Computed values

Task: estimate the r2SCAN+D3(BJ) result for fluorite-type AuGa2.
Answer: average DOS within approximately ±0.2 eV of the Fermi level 0.285 states/eV per atom and average band velocity magnitude at E_F 11.64 10⁵ m/s

Q: What does DFT (r2SCAN) give for AlAs2B3N2 in P3m1, trigonal?
A: The D_calc is 4.425 g/cm³, the mean nearest-neighbour distance is 1.766 angstrom, the cell length a is 3.135 angstrom, the cell parameter along the c axis is 10.46 angstrom and the average first-shell bond length around the As site is 2.004 angstrom.